According to r2SCAN meta-GGA, ZnWSiN4 (P21) has a volume of 12.7 Å³ per atom.
At the r2SCAN meta-GGA level, Sr5GeAs2 (I-4) shows a volume of 34.5 Å³ per atom.
According to r2SCAN meta-GGA, YSc4N5 (P63/mmc) has a volume of 12.0 Å³ per atom.
At the r2SCAN+rVV10 level, Ca3RhBi3 (C2/m) shows a volume of 30.4 Å³ per atom.
According to r2SCAN meta-GGA, Sc2Ta3Ir5 (Cmcm) has a volume of 16.8 Å³ per atom.
According to r2SCAN meta-GGA, In2B3 (Fm-3) has a volume of 18.4 Å³ per atom.
At the r2SCAN+U level, BeMo2O4 (Fd-3m) shows a volume of 10.8 Å³ per atom.
At the r2SCAN+rVV10 level, CuAuSe (Cmme) shows a volume of 19.5 Å³ per atom.